PbGe2S2Se (space group Cmc21)
functional: OFR2
CBM effective mass: 0.24 m_e

SrMg2Ti2O7 (space group Imm2)
functional: PBEsol
CBM effective mass: 2.15 m_e

Al6AsP3Sb2 (space group P1)
functional: LDA
CBM effective mass: 0.32 m_e

InAl2P2Sb (space group Imm2)
functional: SCAN+rVV10
CBM effective mass: 0.33 m_e

Pb4ZnS3Se2 (space group I4mm)
functional: r2SCAN
CBM effective mass: 0.24 m_e

Sc2CdO4 (space group R3m)
functional: r2SCAN
CBM effective mass: 0.50 m_e

SnHf2SiO8 (space group Cmmm)
functional: LDA
CBM effective mass: 0.41 m_e

CaAg2SiS4 (space group I222)
functional: PBEsol
CBM effective mass: 0.27 m_e

RaTiO3 (space group Pm-3m)
functional: r2SCAN
remark: doubtful
CBM effective mass: 0.68 m_e

Cs2CaClI3 (space group Immm)
functional: PBEsol
CBM effective mass: 0.33 m_e

HfZrN2O (space group I4mm)
functional: PBEsol
remark: doubtful
CBM effective mass: 0.32 m_e

Mg6TeS5 (space group Cm)
functional: rVV10
CBM effective mass: 0.24 m_e

BaAsH (space group P21/m)
functional: rSCAN
CBM effective mass: 0.45 m_e

K2H2S (space group C2/c)
functional: PBEsol
CBM effective mass: 0.71 m_e

K2AsF5 (space group I4mm)
functional: r2SCAN
CBM effective mass: 1.16 m_e

Cs2Hg3Zr2S8 (space group P-1)
functional: PBEsol
CBM effective mass: 0.41 m_e

CsTaOBrCl3 (space group P1)
functional: r2SCAN
remark: doubtful
CBM effective mass: 2.75 m_e

CuAlW2O8 (space group C2/c)
functional: LDA+U
CBM effective mass: 1.62 m_e

CdIn2SiO6 (space group R-3)
functional: LDA
CBM effective mass: 0.22 m_e

Mg6TiO8 (space group Fm-3m)
functional: r2SCAN
remark: doubtful
CBM effective mass: 3.06 m_e

Ca2CdZnO4 (space group I-42m)
functional: HSE06
CBM effective mass: 0.34 m_e

Cd2Zn2STe3 (space group P3m1)
functional: r2SCAN
CBM effective mass: 0.13 m_e

SrPb2SnTe4 (space group P2/m)
functional: r2SCAN
remark: doubtful
CBM effective mass: 0.14 m_e

Ba3S2Se (space group P-3m1)
functional: GLLB-SC
CBM effective mass: 0.46 m_e